At the r2SCAN level, a Zn atom (bonded to 3 O; to 4 O without the defect; 3.78 Å from the defect) at an O vacancy (charge 0; the missing O was bonded to 1 In and 3 Zn; nearest metals Zn at 1.7 Å, Zn at 1.7 Å, Zn at 1.7 Å, In at 2.5 Å and In at 3.4 Å) in amorphous In-Zn oxide (In:Zn = 1:5) (remark: not checked against measurements; a learned potential made the glass; with the core hole its sign may differ) shows a Zn 1s XPS binding energy shift (initial-state approximation) referenced to the mean of all Zn sites in the defect-free film of 0.74 eV and a Zn 1s BE shift (initial state only, same atom, defective minus pristine) of 0.45 eV.
According to r2SCAN, a Zn atom (bonded to 4 O and 1 H; to 5 O without the defect; 1.77 Å from the defect) at interstitial H (charge -1; as H on metal; nearest metals Zn at 1.6 Å, Zn at 1.8 Å, In at 2.6 Å, Ga at 3.1 Å and Ga at 3.4 Å) in a-InGaZnO (In:Ga:Zn = 2:3:1) (remark: not checked against measurements; a learned potential made the glass; usually not the lowest form at this charge; includes a lasting rearrangement of the glass; without the cell's charged background, about 0.2 eV higher per unit of positive charge; with the core hole its sign may differ) has a Zn 1s XPS binding energy shift (initial-state approximation) referenced to the mean of all Zn sites in the defect-free film of 0.52 eV and a Zn 1s BE shift (initial state only, same atom, defective minus pristine) of 0.52 eV.
According to r2SCAN, a Zn atom (bonded to 4 O; 3.67 Å from the defect) at an O vacancy with one H 3.6 Å away (charge -1; as H on metal; the missing O was bonded to 2 In and 1 Zn; the metals nearest to the vacant site are In at 1.6 Å, In at 2.1 Å, In at 2.2 Å, Zn at 2.6 Å and Zn at 3.1 Å) in a-InGaZnO (In:Ga:Zn = 3:1:1) (remark: not checked against measurements; a learned potential made the glass; it may ionize in a larger cell; metals trap two of the electrons, and in HSE06 such forms are almost never as stable as charge +1; without the cell's charged background, about 0.2 eV higher per unit of positive charge; with the core hole its sign may differ) has a Zn 1s XPS binding energy shift (initial-state approximation) referenced to the mean of all Zn sites in the defect-free film of -0.13 eV and a Zn 1s BE shift (initial state only, same atom, defective minus pristine) of 0.05 eV.
At the r2SCAN level, a Zn atom (with a share of the trapped electrons; neighbours O at 1.99, 2.01 and 2.11 Å; nearest metal Zn at 2.53 Å; 1.3 Å from the defect) at an O vacancy (charge 0; the missing O was bonded to 1 Ga and 2 Zn; nearest metals Zn at 1.3 Å, Ga at 1.6 Å, Zn at 1.7 Å, Zn at 3.4 Å and Ga at 3.5 Å) in gallium zinc oxide (amorphous, 1 Ga per 2 Zn) (remark: not checked against measurements; a learned potential made the glass; with the core hole its sign may differ) shows a Zn 1s XPS binding energy shift (initial-state approximation) referenced to the mean of all Zn sites in the defect-free film of 0.95 eV and a Zn 1s BE shift (initial state only, same atom, defective minus pristine) of 1.03 eV.
According to r2SCAN, a Zn atom (bonded to 5 O; 3.87 Å from the defect) at an O vacancy holding one H (charge +1; as H on metal; the missing O was bonded to 4 Zn; nearest metals Zn at 1.8 Å, Zn at 1.8 Å, Zn at 2.0 Å, Zn at 2.4 Å and Zn at 3.1 Å) in indium zinc oxide (amorphous, 1 In per 2 Zn) (remark: not checked against measurements; a learned potential made the glass; without the cell's charged background, about 0.2 eV higher per unit of positive charge; with the core hole its sign may differ) has a Zn 1s XPS binding energy shift (initial-state approximation) referenced to the mean of all Zn sites in the defect-free film of 0.28 eV and a Zn 1s BE shift (initial state only, same atom, defective minus pristine) of 0.20 eV.
According to r2SCAN, a Zn atom (bonded to 3 O; 3.96 Å from the defect) at an O vacancy (charge +2; the missing O was bonded to 2 Ga and 1 Zn; nearest metals Ga at 2.7 Å, Ga at 3.2 Å, Ga at 3.3 Å, Zn at 3.4 Å and Ga at 3.5 Å) in gallium zinc oxide (amorphous, 1 Ga per 1 Zn) (remark: not checked against measurements; a learned potential made the glass; includes a lasting rearrangement of the glass; without the cell's charged background, about 0.2 eV higher per unit of positive charge; with the core hole its sign may differ) has a Zn 1s XPS binding energy shift (initial-state approximation) referenced to the mean of all Zn sites in the defect-free film of 0.97 eV and a Zn 1s BE shift (initial state only, same atom, defective minus pristine) of 0.28 eV.
At the r2SCAN level, a Zn atom (bonded to 5 O; 3.48 Å from the defect) at an O vacancy (charge 0; the missing O was bonded to 1 In, 1 Ga and 1 Zn; nearest metals Ga at 1.7 Å, Zn at 1.9 Å, In at 2.4 Å, Zn at 3.0 Å and Zn at 3.5 Å) in a-InGaZnO (In:Ga:Zn = 4:2:3) (remark: not checked against measurements; a learned potential made the glass; with the core hole its sign may differ) shows a Zn 1s XPS binding energy shift (initial-state approximation) referenced to the mean of all Zn sites in the defect-free film of -0.03 eV and a Zn 1s BE shift (initial state only, same atom, defective minus pristine) of -0.04 eV.
According to r2SCAN, a Zn atom (neighbours O at 1.91, 1.92 and 2.02 Å; H at 1.74 Å; nearest metal In at 3.12 Å; 1.74 Å from the defect) at an O vacancy with one H 3.8 Å away (charge -1; as H on metal; the missing O was bonded to 3 In and 1 Zn; the metals nearest to the vacant site are Zn at 1.8 Å, In at 1.8 Å, In at 2.2 Å, Zn at 2.9 Å and In at 3.2 Å) in indium zinc oxide (amorphous, 2 In per 1 Zn) (remark: not checked against measurements; a learned potential made the glass; it may ionize in a larger cell; metals trap two of the electrons, and in HSE06 such forms are almost never as stable as charge +1; without the cell's charged background, about 0.2 eV higher per unit of positive charge; with the core hole its sign may differ) has a Zn 1s XPS binding energy shift (initial-state approximation) referenced to the mean of all Zn sites in the defect-free film of 0.54 eV and a Zn 1s BE shift (initial state only, same atom, defective minus pristine) of 0.46 eV.
According to r2SCAN, a Zn atom (bonded to 4 O; 3.98 Å from the defect) at interstitial H (charge -1; as a hydroxyl; nearest metals Zn at 2.2 Å, In at 2.4 Å, In at 2.5 Å, In at 2.7 Å and In at 3.1 Å) in indium zinc oxide (amorphous, 5 In per 1 Zn) (remark: not checked against measurements; a learned potential made the glass; the structure isn't a minimum in HSE06; it may ionize in a larger cell; metals trap two of the electrons, and in HSE06 such forms are almost never as stable as charge +1; includes a lasting rearrangement of the glass; without the cell's charged background, about 0.2 eV higher per unit of positive charge; with the core hole its sign may differ) has a Zn 1s XPS binding energy shift (initial-state approximation) referenced to the mean of all Zn sites in the defect-free film of 0.06 eV and a Zn 1s BE shift (initial state only, same atom, defective minus pristine) of -0.03 eV.
According to r2SCAN, a Zn atom (bonded to 4 O; 2.44 Å from the defect) at interstitial H (charge -1; as a hydroxyl; nearest metals Zn at 2.4 Å, Ga at 2.5 Å, In at 2.6 Å, Zn at 2.7 Å and Zn at 2.7 Å) in a-InGaZnO (In:Ga:Zn = 1:4:1) (remark: not checked against measurements; a learned potential made the glass; it may ionize in a larger cell; metals trap two of the electrons, and in HSE06 such forms are almost never as stable as charge +1; without the cell's charged background, about 0.2 eV higher per unit of positive charge; with the core hole its sign may differ) has a Zn 1s XPS binding energy shift (initial-state approximation) referenced to the mean of all Zn sites in the defect-free film of -0.03 eV and a Zn 1s BE shift (initial state only, same atom, defective minus pristine) of -0.53 eV.
At the r2SCAN level, a Zn atom (neighbours O at 1.88, 1.88 and 1.90 Å; nearest metal Zn at 2.63 Å; 2.14 Å from the defect) at an O vacancy (charge +2; the missing O was bonded to 2 In and 2 Zn; nearest metals Zn at 2.1 Å, In at 2.2 Å, In at 2.6 Å, Zn at 2.8 Å and Zn at 3.1 Å) in a-InGaZnO (In:Ga:Zn = 5:1:6) (remark: not checked against measurements; a learned potential made the glass; without the cell's charged background, about 0.2 eV higher per unit of positive charge; with the core hole its sign may differ) shows a Zn 1s XPS binding energy shift (initial-state approximation) referenced to the mean of all Zn sites in the defect-free film of 1.12 eV and a Zn 1s BE shift (initial state only, same atom, defective minus pristine) of 1.18 eV.
According to r2SCAN, a Zn atom (bonded to 4 O; 3.40 Å from the defect) at an O vacancy with one H 3.4 Å away (charge -1; as H on metal; the missing O was bonded to 1 Ga and 3 Zn; the metals nearest to the vacant site are Zn at 1.5 Å, Ga at 1.6 Å, Zn at 2.8 Å, Zn at 3.3 Å and Zn at 3.4 Å) in amorphous In-Ga-Zn oxide (In:Ga:Zn = 1:1:2) (remark: not checked against measurements; a learned potential made the glass; metals trap two of the electrons, and in HSE06 such forms are almost never as stable as charge +1; without the cell's charged background, about 0.2 eV higher per unit of positive charge; with the core hole its sign may differ) has a Zn 1s XPS binding energy shift (initial-state approximation) referenced to the mean of all Zn sites in the defect-free film of 0.15 eV and a Zn 1s BE shift (initial state only, same atom, defective minus pristine) of -0.09 eV.
At the r2SCAN level, a Zn atom (bonded to 4 O; 3.00 Å from the defect) at an O vacancy with one H 4.0 Å away (charge -1; as H on metal; the missing O was bonded to 2 In and 2 Zn; the metals nearest to the vacant site are In at 1.3 Å, In at 1.7 Å, In at 2.8 Å, Zn at 3.8 Å and Ga at 3.8 Å) in amorphous In-Ga-Zn oxide (In:Ga:Zn = 3:1:2) (remark: not checked against measurements; a learned potential made the glass; metals trap two of the electrons, and in HSE06 such forms are almost never as stable as charge +1; without the cell's charged background, about 0.2 eV higher per unit of positive charge; with the core hole its sign may differ) shows a Zn 1s XPS binding energy shift (initial-state approximation) referenced to the mean of all Zn sites in the defect-free film of -0.56 eV and a Zn 1s BE shift (initial state only, same atom, defective minus pristine) of 0.07 eV.
According to r2SCAN, a Zn atom (bonded to 3 O; 2.93 Å from the defect) at interstitial H (charge +1; as a hydroxyl; nearest metals Ga at 2.3 Å, Ga at 2.5 Å, Ga at 2.5 Å, Ga at 2.7 Å and Zn at 2.8 Å) in gallium zinc oxide (amorphous, 2 Ga per 1 Zn) (remark: not checked against measurements; a learned potential made the glass; includes a lasting rearrangement of the glass; without the cell's charged background, about 0.2 eV higher per unit of positive charge; with the core hole its sign may differ) has a Zn 1s XPS binding energy shift (initial-state approximation) referenced to the mean of all Zn sites in the defect-free film of 0.51 eV and a Zn 1s BE shift (initial state only, same atom, defective minus pristine) of -0.03 eV.
According to r2SCAN, a Zn atom (bonded to 4 O; 4.00 Å from the defect) at interstitial H (charge -1; as a hydroxyl; nearest metals Zn at 2.2 Å, Zn at 2.3 Å, Zn at 2.3 Å, Zn at 2.4 Å and Zn at 2.5 Å) in gallium zinc oxide (amorphous, 1 Ga per 5 Zn) (remark: not checked against measurements; a learned potential made the glass; it may ionize in a larger cell; metals trap two of the electrons, and in HSE06 such forms are almost never as stable as charge +1; without the cell's charged background, about 0.2 eV higher per unit of positive charge; with the core hole its sign may differ) has a Zn 1s XPS binding energy shift (initial-state approximation) referenced to the mean of all Zn sites in the defect-free film of 0.03 eV and a Zn 1s BE shift (initial state only, same atom, defective minus pristine) of -0.10 eV.
According to r2SCAN, a Zn atom (bonded to 4 O; 3.92 Å from the defect) at an O vacancy with one H 4.2 Å away (charge -1; as H on metal; the missing O was bonded to 1 Ga and 3 Zn; the metals nearest to the vacant site are Zn at 1.4 Å, Zn at 1.4 Å, Zn at 1.6 Å, Zn at 3.4 Å and Zn at 3.4 Å) in a-InGaZnO (In:Ga:Zn = 1:3:6) (remark: not checked against measurements; a learned potential made the glass; metals trap two of the electrons, and in HSE06 such forms are almost never as stable as charge +1; without the cell's charged background, about 0.2 eV higher per unit of positive charge; with the core hole its sign may differ) has a Zn 1s XPS binding energy shift (initial-state approximation) referenced to the mean of all Zn sites in the defect-free film of -0.02 eV and a Zn 1s BE shift (initial state only, same atom, defective minus pristine) of -0.13 eV.
According to r2SCAN, a Zn atom (bonded to 3 O and 1 H; to 4 O without the defect; 1.74 Å from the defect) at an O vacancy with one H 3.2 Å away (charge -1; as H on metal; the missing O was bonded to 1 In, 1 Ga and 2 Zn; the metals nearest to the vacant site are Ga at 1.5 Å, In at 1.9 Å, Zn at 2.2 Å, In at 3.0 Å and In at 3.6 Å) in a-InGaZnO (In:Ga:Zn = 2:1:2) (remark: not checked against measurements; a learned potential made the glass; metals trap two of the electrons, and in HSE06 such forms are almost never as stable as charge +1; without the cell's charged background, about 0.2 eV higher per unit of positive charge; with the core hole its sign may differ) has a Zn 1s XPS binding energy shift (initial-state approximation) referenced to the mean of all Zn sites in the defect-free film of 0.68 eV and a Zn 1s BE shift (initial state only, same atom, defective minus pristine) of 0.65 eV.
According to r2SCAN, a Zn atom (bonded to 3 O and 1 H; to 4 O without the defect; 1.75 Å from the defect) at an O vacancy holding two H (charge 0; as two H on metals; the missing O was bonded to 1 Ga and 3 Zn; nearest metals Zn at 1.7 Å, Zn at 2.0 Å, Ga at 2.3 Å, Zn at 2.9 Å and Ga at 3.2 Å) in a-InGaZnO (In:Ga:Zn = 1:3:2) (remark: not checked against measurements; a learned potential made the glass; with the core hole its sign may differ) has a Zn 1s XPS binding energy shift (initial-state approximation) referenced to the mean of all Zn sites in the defect-free film of 0.22 eV and a Zn 1s BE shift (initial state only, same atom, defective minus pristine) of 0.24 eV.
At the r2SCAN level, a Zn atom (bonded to 5 O; 3.71 Å from the defect) at an O vacancy (charge +2; the missing O was bonded to 3 In and 1 Ga; nearest metals Ga at 2.0 Å, In at 2.3 Å, In at 2.4 Å, In at 2.9 Å and In at 3.5 Å) in a-InGaZnO (In:Ga:Zn = 10:1:1) (remark: not checked against measurements; a learned potential made the glass; includes a lasting rearrangement of the glass; without the cell's charged background, about 0.2 eV higher per unit of positive charge; with the core hole its sign may differ) shows a Zn 1s XPS binding energy shift (initial-state approximation) referenced to the mean of all Zn sites in the defect-free film of 0.43 eV and a Zn 1s BE shift (initial state only, same atom, defective minus pristine) of 0.30 eV.
At the r2SCAN level, a Zn atom (bonded to 4 O; 3.62 Å from the defect) at an O vacancy (charge +2; the missing O was bonded to 1 In, 1 Ga and 1 Zn; nearest metals Ga at 2.2 Å, In at 2.5 Å, Zn at 2.6 Å, In at 3.1 Å and Ga at 3.5 Å) in amorphous In-Ga-Zn oxide (In:Ga:Zn = 3:2:1) (remark: not checked against measurements; a learned potential made the glass; without the cell's charged background, about 0.2 eV higher per unit of positive charge; with the core hole its sign may differ) shows a Zn 1s XPS binding energy shift (initial-state approximation) referenced to the mean of all Zn sites in the defect-free film of 0.23 eV and a Zn 1s BE shift (initial state only, same atom, defective minus pristine) of -0.03 eV.
At the r2SCAN level, a Zn atom (bonded to 5 O; 3.99 Å from the defect) at an O vacancy (charge +2; the missing O was bonded to 4 Ga; nearest metals Ga at 2.0 Å, Ga at 2.1 Å, Ga at 2.3 Å, Ga at 2.4 Å and Ga at 3.6 Å) in gallium zinc oxide (amorphous, 5 Ga per 1 Zn) (remark: not checked against measurements; a learned potential made the glass; without the cell's charged background, about 0.2 eV higher per unit of positive charge; with the core hole its sign may differ) shows a Zn 1s XPS binding energy shift (initial-state approximation) referenced to the mean of all Zn sites in the defect-free film of 0.12 eV and a Zn 1s BE shift (initial state only, same atom, defective minus pristine) of 0.17 eV.
At the r2SCAN level, a Zn atom (bonded to 4 O; 2.48 Å from the defect) at interstitial H (charge -1; as a hydroxyl; nearest metals Zn at 2.5 Å, Zn at 2.6 Å, In at 2.8 Å, Ga at 3.0 Å and In at 3.2 Å) in a-InGaZnO (In:Ga:Zn = 2:1:3) (remark: not checked against measurements; a learned potential made the glass; it may ionize in a larger cell; metals trap two of the electrons, and in HSE06 such forms are almost never as stable as charge +1; includes a lasting rearrangement of the glass; without the cell's charged background, about 0.2 eV higher per unit of positive charge; with the core hole its sign may differ) shows a Zn 1s XPS binding energy shift (initial-state approximation) referenced to the mean of all Zn sites in the defect-free film of -0.17 eV and a Zn 1s BE shift (initial state only, same atom, defective minus pristine) of 0.14 eV.